Simulation summary

Hf3Si in P42/n, (121) surface; DFT-r2SCAN; surface energy 2.21 J/m2
ThSm₃As₄ in Cmmm; DFT-PBEsol; energy to lift an f electron into the empty bands, in the Hubbard-I limit 5.9 eV
Fe₁₇O₁₈ in P1̄; r²SCAN+U; energy of formation -1.45 eV/atom
AgMoO₆P in P2₁/c; DFT-r2SCAN; shear modulus 32 GPa; Young's modulus 83 GPa